DFT results

| Compound | Symmetry | System | Method | Remark | Result |
|---|---|---|---|---|---|
| HfO<sub>2</sub>(-111) (monoclinic, hydroxylated, 2.3 terminal OH nm⁻² + 2.3 bridging OH nm⁻²) | - | O atom (bonded to C, and to Hf of the surface) of intact adsorbed tBuCOOH, surface coverage 0.76 nm⁻² | r2SCAN on r2SCAN+rVV10 geometries | at best metastable, as a reacted form is lower | ground-state QTAIM charge of O -1.27 e; Bader charge of O with the core hole (hole charge included) -0.74 e; adsorbate Bader electron gain in the core-hole state (overstates charge transfer) 0.15 |
| a-Si<sub>3</sub>N<sub>4</sub> slab terminated by NH<sub>2</sub> (4.3 nm⁻²) and NH (4.3 nm⁻²) | - | reaction [C2H2N3]* + HfCl4 → Cl* + [C2H2N3]HfCl3 at a full inhibitor layer of 1,2,4-triazole (bound by triazole + NH2* → C2H2N3* + NH3; 3.4 per nm²), less one molecule per cell,, 1.16 nm² slab cell, gas phase at 10 Pa | transition-state theory on ωB97M-V//r2SCAN+rVV10 | not checked against measurements; from a constrained structure, not a true saddle; its edge-sharing tetrahedra may be unusually reactive; one patch of a glass that a learned potential made; the slab has a lower form; with estimated vibrations | log10 of the net rate per site in s⁻¹ at 150 °C, ignoring competing reactions -14.4; log10 of the net rate per site in s⁻¹ at 250 °C, ignoring competing reactions -9.1; log10 of the net rate per site in s⁻¹ at 350 °C, ignoring competing reactions -5.6 |
| OH-terminated amorphous Al<sub>2</sub>O<sub>3</sub> (7.2 OH nm⁻²) | - | reaction [C5H9O2]* + Mo(CO)6 → [C5H9O2]Mo(CO)5* + CO at a full inhibitor layer of pivalic acid (bound by tBuCOOH + OH* → C5H9O2* + H2O; 3.6 per nm²), 1.11 nm² slab cell, gas phase at 10 Pa | transition-state theory on ωB97M-V//r2SCAN+rVV10 | not checked against measurements; one patch of a glass that a learned potential made; the slab has a lower form; with estimated vibrations | log10 of the net rate per site in s⁻¹ at 150 °C, ignoring competing reactions -16.0; log10 of the net rate per site in s⁻¹ at 250 °C, ignoring competing reactions -13.0; log10 of the net rate per site in s⁻¹ at 350 °C, ignoring competing reactions -10.9 |
| one Zn interstitial in carbon-doped oxide (SiCOH) with one in four bridges being CH<sub>2</sub> | - | charge q = +1, E<sub>F</sub> − E<sub>VBM</sub> = E<sub>g</sub>/2, mean of the per-cell minimum-energy sites | DD-PBE0 on r2SCAN geometries | not checked against measurements; the glass is a bond-switching model | solution energy (atomic Zn reference) 0.97 eV |
| gaseous MoCl4(NEt2) | - | name: tetrachloro(diethylamido)molybdenum | ωB97X-D3(BJ) | - | maximum bond angle θ(Cl-Mo-N) 117 deg |
| a-In-Ga-Zn-O (In:Ga:Zn = 2:1:2) containing an H_i defect | - | 161-atom supercell, sample 3, E<sub>F</sub> at the CBM, referenced to ½H<sub>2</sub> | r2SCAN meta-GGA | a learned potential made the glass; the activation energy is too high, to judge by measurements | E<sub>form</sub>,min + E<sub>mig</sub> (long-range), charge +1 -0.27 eV |
| isolated Cu adatom on two pseudomorphic Co layers grown on Cu(111) | - | - | GGA-PBEsol | the same calculation in r2SCAN+rVV10 missed its lab check on metal adatoms; the added element's arrangement is assumed | energy of adsorption from the free atom (negative for stable adsorption) -3.367 eV |
| isolated neutral Zr–Mo atom pair | - | lowest state found, E(AB) − E(A) − E(B) | scalar-relativistic ωB97M-V | not checked against measurements | interatomic potential at 0.7 Å 822.6 eV; interatomic potential at 0.8 Å 503.8 eV; interatomic potential at 0.9 Å 305.5 eV; interatomic potential at 1 Å 183.7 eV; interatomic potential at 1.1 Å 110.3 eV; interatomic potential at 1.2 Å 65.83 eV |
| gaseous Si(O)HMe | - | name: hydrido(methyl)oxosilicon | ωB97M-V//ωB97X-D3(BJ) | the ion is at best metastable | E(cation, optimized) − E(cation, neutral geometry) -0.35 eV |
| amorphous phase of In-Ga-Zn-O with 1:3:6 cation stoichiometry | - | H atom (neighbours Ga at 1.57 Å (which has 3 O), In at 2.44 Å (5 O); nearest O at 2.53 and 2.70 Å) at interstitial H (charge -1; as H on metal; nearest metals Ga at 1.6 Å, In at 2.4 Å, Zn at 2.9 Å, Ga at 2.9 Å and Ga at 3.0 Å) | LAK on r2SCAN geometries | such values missed their lab check, which had only other elements; a learned potential made the glass; usually not the lowest form at this charge | nuclear quadrupole coupling constant C_Q of ²H 0.080 MHz; electric field gradient asymmetry parameter 0.05 |
| fluorine impurity at the CSL Σ3 (112)[1-10] symmetric tilt boundary in face-centred cubic iridium | - | energetically preferred interstitial position, 0.72 nm² of boundary area per solute atom | r2SCAN meta-GGA | this method missed its lab check | segregation energy from substitutional solution in bulk iridium (negative when the solute is bound) -0.27 eV |
| palladium monosilicide | Pnma | Pd interstitial (Pd<sub>i</sub>) | r2SCAN + transition-state theory with r2SCAN vibrations | this method missed its lab check on diffusion in compounds | base-10 logarithm of the b-axis defect diffusivity in cm²/s at 300 °C -13.8 |
| amorphous In-Ga-Zn oxide (In:Ga:Zn = 4:2:3) | - | O vacancy holding one H (charge 0; as H on metal; the missing O was bonded to 2 In and 1 Zn; nearest metals In at 1.8 Å, Zn at 2.0 Å, In at 2.2 Å, In at 3.5 Å and Ga at 3.5 Å) | r2SCAN meta-GGA | not checked against measurements; a learned potential made the glass; it may ionize in a larger cell; this form is never the stable one in HSE06 | rms EPR linewidth ΔB<sub>rms</sub> (whole pattern, In, Ga and H hyperfine structure) 279.0 mT; overall ESR hyperfine broadening from In, Ga and H nuclei (standard deviation σ, single dominant nucleus excluded) 132.7 mT; spin-density participation ratio normalised to a cell of about 170 atoms 0.053 |
| gaseous V(OiPr)3 | - | name: triisopropoxovanadium | ωB97M-V//ωB97X-D3(BJ) | - | E(cation, optimized) − E(cation, neutral geometry) -0.89 eV; change in anion energy upon geometry optimization from the neutral structure -0.75 eV |
| antiparallel bilayer of GaSe-type AlS on H-MoTe2 in AbA BaaB stacking | - | site order bottom to top, uppercase = anion, coherently strained layers | rev-vdW-DF2 | not checked against measurements | computed E<sub>g</sub> 0.77 eV |
| OH-terminated amorphous SiO<sub>2</sub> (4.1 OH nm⁻²) | - | reaction O-H* + MoO2Cl2 → O-MoO2Cl* + HCl at a full inhibitor layer of CF3COOH (bound by CF3COOH + OH* → C2O2F3* + H2O; 3.4 per nm²), 1.45 nm² slab cell, gas phase at 10 Pa | transition-state theory on ωB97M-V//r2SCAN+rVV10 | not checked against measurements; one patch of a glass that a learned potential made; the slab has a lower form; with estimated vibrations | log10 of the net rate per site in s⁻¹ at 250 °C, ignoring competing reactions -10.1; log10 of the net rate per site in s⁻¹ at 400 °C, ignoring competing reactions -8.1; log10 of the net rate per site in s⁻¹ at 550 °C, ignoring competing reactions -6.7 |